CoPt2Ni3 in Cm, (010) surface, 7.9 Å film by DFT (r2SCAN) → mean distance to the nearest neighbour 2.478 Å, distance between the film's outermost nuclei 6.603 Å, shortest distance between two atoms 2.415 Å
orthorhombic MgB<sub>4</sub> in Pnma, No. 62, Li<sub>B</sub> defect (5-fold site), on 1 of 32 sublattice sites by hybrid DFT (HSE06) → substitution energy 4.05 eV
HfNb3CN2 in C2, Sb substituting for Nb (site 3 of 3), 1 in 15 by DFT (PBEsol) → density of states within about 0.4 eV of the Fermi level 0.401 states/eV per atom
SiSSe in P21/c by HSE06+D3 → calculated smallest direct gap 3.939 eV